According to r2SCAN meta-GGA, TiMn$_{2}$Rh$_{3}$ (Cmmm, No. 65) has a mean Bader charge on titanium atoms of 1.54 e, a mean Bader charge on manganese atoms of 0.77 e and a mean Bader charge on rhodium atoms of -1.03 e.
At the r2SCAN meta-GGA level, Ti$_{6}$Co$_{5}$Cu (Immm, No. 71) shows a mean Bader charge on titanium atoms of 1.31 e, a mean Bader charge on cobalt atoms of -1.34 e and a mean Bader charge on copper atoms of -1.18 e.
At the r2SCAN meta-GGA level, Sc$_{9}$Sn$_{3}$C$_{2}$ (P$\bar{3}$m1, No. 164) shows a mean Bader charge on scandium atoms of 1.34 e, a mean Bader charge on tin atoms of -2.31 e and a mean Bader charge on carbon atoms of -2.39 e.
According to r2SCAN meta-GGA, BaCu2(AsO4)2 (P21/c) has a mean Bader charge on barium atoms of 1.70 e, a mean Bader charge on copper atoms of 1.26 e, a mean Bader charge on arsenic atoms of 2.79 e and a mean Bader charge on oxygen atoms of -1.22 e.
According to r2SCAN meta-GGA, BeAlSiO$_{4}$(OH) (P2$_{1}$/c, No. 14) has a mean Bader charge on beryllium atoms of 1.76 e, a mean Bader charge on aluminum atoms of 2.61 e, a mean Bader charge on hydrogen atoms of 0.60 e, a mean Bader charge on silicon atoms of 3.33 e and a mean Bader charge on oxygen atoms of -1.66 e.
According to r2SCAN meta-GGA, ZrW2B4 (Immm) has a mean Bader charge on zirconium atoms of 1.66 e, a mean Bader charge on tungsten atoms of 0.81 e and a mean Bader charge on boron atoms of -0.82 e.
According to r2SCAN meta-GGA, Ni$_{2}$IrPd (P4/mmm, No. 123) has a mean Bader charge on nickel atoms of 0.30 e, a mean Bader charge on iridium atoms of -0.32 e and a mean Bader charge on palladium atoms of -0.28 e.
At the r2SCAN+U level, Sr$_{3}$Ta$_{2}$VO$_{9}$ (P$\bar{3}$m1, No. 164) shows a mean Bader charge on strontium atoms of 1.64 e, a mean Bader charge on tantalum atoms of 2.92 e, a mean Bader charge on vanadium atoms of 1.69 e and a mean Bader charge on oxygen atoms of -1.38 e.